How well do first-principles methods describe WGe2 (I4/mmm)?

Lattice constant a
- calculated, r2SCAN+D3(BJ): 3.308 Å
- calculated, r2SCAN meta-GGA: 3.323 Å
- calculated, DFT (PBE): 3.342 Å
- calculated, PBE+D3(BJ): 3.309 Å
- calculated, DFT-LDA: 3.283 Å
- calculated, DFT (PBEsol): 3.306 Å
- lab: 3.32 Å (β, MoSi2 type, synthesised at high pressure)
- lab: 3.337 Å (MoSi2 type, W-rich limit of homogeneity range, quenched from 77 kbar synthesis, X-ray powder diffraction)

Lattice constant c
- calculated, DFT-LDA: 8.133 Å
- calculated, r2SCAN meta-GGA: 8.181 Å
- calculated, DFT (PBEsol): 8.196 Å
- calculated, DFT (PBE): 8.288 Å
- calculated, r2SCAN+D3(BJ): 8.145 Å
- calculated, PBE+D3(BJ): 8.206 Å
- lab: 8.192 Å (β, MoSi2 type, synthesised at high pressure)
- lab: 8.276 Å (MoSi2 type, W-rich limit of homogeneity range, quenched from 77 kbar synthesis, X-ray powder diffraction)

Density
- calculated, DFT-LDA: 12.47 g/cm³
- calculated, PBE+D3(BJ): 12.16 g/cm³
- calculated, r2SCAN+D3(BJ): 12.26 g/cm³
- calculated, r2SCAN meta-GGA: 12.1 g/cm³
- calculated, DFT (PBE): 11.81 g/cm³
- calculated, r2SCAN+rVV10: 12.2 g/cm³
- calculated, DFT (PBEsol): 12.2 g/cm³
- lab: 12.1 g/cm³ (MoSi2 type, X-ray density, Ge-rich limit of homogeneity range, X-ray powder diffraction)